At the r2SCAN+rVV10 level, BaIrAl3 (Imma) shows a crystal density of 6.18 g/cm^3, an energy relative to competing phases of 2 meV atom⁻¹, a cohesive energy of 4.83 eV atom⁻¹ and a D(EF) of 0.23 per eV per atom.

At the r2SCAN level, ScSbS3 (Pnma) shows a crystal density of 3.69 g/cm^3, an energy relative to competing phases of 1 meV atom⁻¹ and a cohesive energy of 4.34 eV atom⁻¹.

According to r2SCAN, Ni13Ga3Ge6 (P3121) has a crystal density of 8.87 g/cm^3, an energy relative to competing phases of 4 meV atom⁻¹, a cohesive energy of 4.50 eV atom⁻¹ and a D(EF) of 0.42 per eV per atom. As measured, Ni13Ga3Ge6 (P3121) has a density of 8.74 g/cm³ (X-ray density, X-ray diffraction).

At the r2SCAN+rVV10 level, BaUSi2O8 (Cmcm) shows a crystal density of 5.28 g/cm^3, an energy relative to competing phases of 11 meV atom⁻¹ and a cohesive energy of 6.64 eV atom⁻¹.

At the r2SCAN+rVV10 level, CdGaSbSe (R3m) shows a crystal density of 5.59 g/cm^3, an energy relative to competing phases of 13 meV atom⁻¹ and a cohesive energy of 2.92 eV atom⁻¹.

At the r2SCAN level, BiGa2S4 (P4/nnc) shows a crystal density of 4.52 g/cm^3, an energy relative to competing phases of -34 meV atom⁻¹ and a cohesive energy of 3.52 eV atom⁻¹.

At the r2SCAN level, PbB4O7 (lead tetraborate) (Pmn21) shows a crystal density of 5.85 g/cm^3, an energy relative to competing phases of -50 meV atom⁻¹ and a cohesive energy of 6.38 eV atom⁻¹. In experiments on it, the density is 5.85 g/cm³.

At the r2SCAN level, KAu2Sn (Pnma) shows a crystal density of 8.87 g/cm^3, an energy relative to competing phases of 26 meV atom⁻¹, a cohesive energy of 3.06 eV atom⁻¹ and a D(EF) of 0.19 per eV per atom.

At the r2SCAN+rVV10 level, CuHg2AlSe4 (I-42m) shows a crystal density of 6.73 g/cm^3 and a cohesive energy of 2.98 eV atom⁻¹.

At the r2SCAN level, PdPtGe2 (P21/m) shows a crystal density of 11.37 g/cm^3, an energy relative to competing phases of -9 meV atom⁻¹, a cohesive energy of 4.85 eV atom⁻¹ and a D(EF) of 0.26 per eV per atom.

At the OFR2 level, δ-chromium shows a crystal density of 7.60 g/cm^3 and a D(EF) of 0.48 per eV per atom. Experiment gives Cr (Pm-3n) a density of 7.152 g/cm³ (Cr3Si type).

According to HSE06, Zn3CoFe8O16 (P-4m2) has a crystal density of 5.29 g/cm^3 and an energy relative to competing phases of 3 meV atom⁻¹.

At the r2SCAN+rVV10 level, CdZn2Te3 (Cc) shows a crystal density of 5.74 g/cm^3, an energy relative to competing phases of 5 meV atom⁻¹ and a cohesive energy of 2.54 eV atom⁻¹.

According to r2SCAN+rVV10, Cu2Al2Te3Se (C2) has a crystal density of 5.23 g/cm^3, an energy relative to competing phases of 13 meV atom⁻¹ and a cohesive energy of 3.72 eV atom⁻¹.

At the r2SCAN level, Li5InSn (R3m) shows a crystal density of 3.49 g/cm^3, an energy relative to competing phases of 4 meV atom⁻¹, a cohesive energy of 2.33 eV atom⁻¹ and a D(EF) of 0.22 per eV per atom.

At the r2SCAN+rVV10 level, Na3Zn2O4 (Pnnm) shows a crystal density of 4.01 g/cm^3, an energy relative to competing phases of 60 meV atom⁻¹, a cohesive energy of 3.48 eV atom⁻¹ and a D(EF) of 0.41 per eV per atom.